Simulation summary

We ran r2SCAN on Sn3GeTe4 [Pm-3m] (remark: doubtful: the cell and its end members may not have kept one structure) and found that its enthalpy of mixing ΔH_mix from the Fm-3m end members SnTe and GeTe is 18.56 meV per atom.
When SnGe3Te4 [Pm-3m] is calculated with LDA (remark: doubtful: the cell and its end members may not have kept one structure), the enthalpy of mixing ΔH_mix from the Fm-3m end members SnTe and GeTe is 23.63 meV per atom.